First-principles data

| Compound | Case | Method | Remark | pre-recoil average Bader net charge of the oxygen atoms bonded to it [e] |
|---|---|---|---|---|
| monolayer of MoS2, then modified (S replaced by 2 O: 11.5 per nm²) | recoil ejection of MoO4 from the surface, MoO4 incl. shared ligands, outward surface-normal kick, 2 Mo-O, 3 O-Mo surface bonds, Mo 1.85 Å below the top atom, 1.40 nm² cell, 0 K | r2SCAN | - | -0.96 |
| OH-terminated a-Al2O3, reconstructed, with 3.6 F/nm² substituted for OH | recoil ejection of AlF from the surface, kick along the outward normal to the entire AlF group with the ligands it shares with neighbours, 4 Al–O and 1 F–Al surface bonds, Al 2.39 Å beneath the top atom, cell area 1.11 nm², 0 K | r2SCAN | a learned potential made the glass | -1.65 |